Calculated properties

Calculations on a (10-10)-oriented surface of TaFeB (space group #189) (film thickness 5.1 Å) with HSE06 hybrid DFT (remark: doubtful) yield an electron work function of 3.88 eV. With SCAN+rVV10, we obtain for a (110)-oriented surface of Ti2CO (space group #141) (film thickness 6.0 Å) an electron work function of 3.37 eV. With DFT (PBEsol), we obtain for a (11-20)-oriented surface of EuCdPb (space group #186) (film thickness 7.5 Å) an electron work function of 3.76 eV. Calculations on a (010)-oriented surface of TiAl (space group #51) (film thickness 17.4 Å) with DFT (PBEsol) yield an electron work function of 4.03 eV. Calculations on a (010)-oriented surface of PdSeI2 (space group #2) (film thickness 12.8 Å) with DFT (PBEsol) yield an electron work function of 5.55 eV. With vdW-DF2, we obtain for the (10-10) surface of delafossite CuGaO2 (space group R-3m) (5.1 Å film) (remark: doubtful) an electron work function of 5.62 eV. Calculations on a (311)-oriented surface of Rh3Ga (space group #221) (film thickness 11.4 Å) with DFT (PBEsol) yield an electron work function of 4.88 eV. With DFT (PBEsol), we obtain for a sheet of TaNbAgS4 (remark: doubtful) an electron work function of 5.79 eV. With r2SCAN meta-GGA, we obtain for a (010)-oriented surface of Sr4Ca3Au2 (space group #12) (film thickness 6.2 Å) an electron work function of 2.67 eV. With r2SCAN meta-GGA, we obtain for the (100) surface of SrPdAgSi2 (space group I-4m2) (8.7 Å film) an electron work function of 3.74 eV. With HSEsol, we obtain for a (10-10)-oriented surface of V2W (space group #164) (film thickness 11.0 Å) an electron work function of 3.99 eV. Calculations on a (10-10)-oriented surface of Fe3As (space group #194) (film thickness 8.7 Å) with r2SCAN meta-GGA (remark: doubtful) yield an electron work function of 4.61 eV. Calculations on the (001) surface of CaLaSe2 (space group I41/amd) (8.9 Å film) with r2SCAN+SOC (remark: doubtful) yield an electron work function of 2.19 eV. With BEEF-vdW, we obtain for a (110)-oriented surface of LiZrPtGa (space group #216) (film thickness 11.1 Å) an electron work function of 3.42 eV. With HSE06 hybrid DFT, we obtain for a (10-10) film of Pd2AuCuSn4 (thickness ≈ 11 Å, Sb substituted for the outermost Sn) an electron work function of 4.72 eV. Calculations on a (11-20)-oriented surface of ScAuIn (space group #187) (film thickness 11.6 Å) with DFT-LDA yield an electron work function of 4.19 eV. Measurements on WO2 (P21/c) find a work function of 4.95 eV. Calculations on a (101)-oriented surface of rutile WO2 (space group #136) (film thickness 9.4 Å) with TASK yield an electron work function of 3.24 eV. With DFT-LDA, we obtain for a (110)-oriented surface of Au5Ag4Al (space group #123) (film thickness 6.2 Å) an electron work function of 4.74 eV. With DFT-LDA, we obtain for a sheet of NbWTe4 (space group Cm) (2 layers) an electron work function of 5.27 eV. Calculations on a (110)-oriented surface of Mg2NiAg (space group #123) (film thickness 15.2 Å) with r2SCAN meta-GGA yield an electron work function of 4.00 eV. With r2SCAN meta-GGA, we obtain for the (100) surface of Ag2Zn2Sn (space group P4/mbm) (7.8 Å film) an electron work function of 4.30 eV. Calculations on a (10-10)-oriented surface of CrRu2 (space group #194) (film thickness 3.6 Å) with r2SCAN meta-GGA yield an electron work function of 4.16 eV. Calculations on a (0001)-oriented surface of Au2In3 (space group #194) (film thickness 6.6 Å) with DFT (PBEsol) (remark: doubtful: the k-mesh, or the interpolation on it, may be too coarse) yield an electron work function of 3.86 eV. With HISS, we obtain for a (010)-oriented surface of La6GeTe3S2 (space group #12) (film thickness 19.3 Å) an electron work function of 2.36 eV. Calculations on a (11-20)-oriented surface of Zr2TiN (space group #194) (film thickness 7.9 Å) with DFT (PBEsol) yield an electron work function of 3.16 eV. Calculations on a (010) film of TiPt2 (thickness ≈ 8 Å, Ag substituted for the outermost Pt) with HSE06 hybrid DFT (remark: doubtful) yield an electron work function of 4.07 eV. Calculations on a (010)-oriented surface of Sr2ZnGeN (space group #11) (film thickness 7.5 Å) with optB88-vdW yield an electron work function of 3.09 eV. Calculations on the (100) surface of Nb5W2 (space group I4/mmm) (4.8 Å film) with HISS yield an electron work function of 3.56 eV. Calculations on a (110)-oriented surface of Mg2NbPd3 (space group #123) (film thickness 8.2 Å) with r2SCAN meta-GGA yield an electron work function of 4.18 eV. With HSE12, we obtain for a (100)-oriented surface of Sr2PtZn (space group #11) (film thickness 11.5 Å) an electron work function of 3.04 eV. Calculations on a (110) film of Sr3Pd2Ge4 (thickness: approx. 8 Å, indexing: ordered cell, substitution: Ni for outermost Pd) with r2SCAN meta-GGA yield an electron work function of 3.30 eV. With DFT (PBEsol), we obtain for a (001)-oriented surface of Rh4InSn6 (space group #121) (film thickness 4.8 Å) an electron work function of 4.61 eV.